Simulation summary

When tetragonal Y2ZnIn (P4/mmm) is calculated with DFT-r2SCAN, the ΔEf is -0.5 eV per atom.
When cubic silicon monoselenide (Fm-3m) is calculated with vdW-DF, the ΔEf is 0.1 eV per atom.
We ran DFT-r2SCAN on rhombohedral RuPt2AgCu4 (R-3m) (+1.5% biaxial strain parallel to (11-20), zero out-of-plane strain) and found that its N(E) within ~0.2 eV of EF is 0.505 states/eV per atom, its spin polarisation in the vicinity of the Fermi level is -58.20 % and its largest local magnetic moment (spin contribution) is 1.783 Bohr magnetons.
When Cu2SiSeS2 (Cc) is calculated with PET-OMAD-S (machine-learned potential), the polycrystalline shear modulus in the Voigt-Reuss-Hill approximation is 33.39 GPa, the isotropic Young's modulus in the Voigt–Reuss–Hill (VRH) scheme is 88.45 GPa, the νH is 0.324, the longitudinal sound speed in the polycrystalline material is 5.287 km s⁻¹, the polycrystalline transverse sound velocity is 2.696 km s⁻¹ and the θD^el is 343.4 K.
We ran DFT (LDA) on rhombohedral TaNb4N5 (R-3m) (at 4.5 GPa) and found that its N(E) within ~0.2 eV of EF is 0.467 states/eV per atom.
We ran DFT-HSE06 on ScMnSi (Pnma) (on the lattice of ScMnGe) and found that its N(E) within ~0.4 eV of EF is 0.513 states/eV per atom and its largest local magnetic moment (spin contribution) is 3.791 Bohr magnetons.
We ran DFT-PBEsol on monoclinic K3BAs2 (C2/c) and found that its calculated minimum direct energy gap is 1.753 eV.
We ran DFT (LDA) on cubic Ba2IrS6 (Fm-3m) (remark: doubtful: it includes the strain energy of another functional's geometry) and found that its ΔEf is -1.1 eV per atom.
When Pu4YCo3 (I4/mcm) is calculated with DFT-r2SCAN (remark: doubtful), the N(E) within ~0.4 eV of EF is 1.506 states/eV per atom, the spin polarisation in the vicinity of the Fermi level is 64.59 %, the polycrystalline shear modulus in the Voigt-Reuss-Hill approximation is 15.86 GPa, the isotropic Young's modulus in the Voigt–Reuss–Hill (VRH) scheme is 43.70 GPa, the C11 is 95.73 GPa and the C12 is 67.50 GPa.
We ran PBEsol+D3(BJ) on monoclinic CdSr2O3 (C2/m) and found that its me* is 0.28 m₀.
We ran vdW-DF2 on monoclinic Sc3Ni4Zn2 (C2/m) and found that its N(E) within ~0.2 eV of EF is 0.574 states/eV per atom.
We ran DFT-HSE06 on Sr3Al2O6 (I4/mmm) (remark: doubtful: it includes the strain energy of another functional's geometry) and found that its ΔEf is -3.0 eV per atom. As measured, Sr3Al2O6 (Pa-3) has a formation enthalpy of -3544.7 kJ/mol, or -3.3398 eV/atom (298 K).
We ran DFT-PBEsol on tetragonal MnFe2PtCo2 (P4mm) (remark: doubtful) and found that its D_calc is 11.10 g/cm3, its avg. NN distance rNN is 2.463 angstrom, its unit cell dimension a is 2.752 angstrom, its lattice parameter c is 9.473 angstrom and its average nearest-neighbor distance at the 12-coordinate Co site is 2.538 angstrom.
When Ti3Co3RhAl (C2221) is calculated with EV93, the net magnetization is 0.4 μB/atom.
When trigonal Hf2Ni12Si7 (P-3) is calculated with DFT-HSE06, the N(E) within ~0.4 eV of EF is 0.346 states/eV per atom.
When monoclinic C7Cl5N (Pc) is calculated with rSCAN (remark: doubtful: it includes the strain energy of another functional's geometry), the ΔEf is 0.1 eV per atom.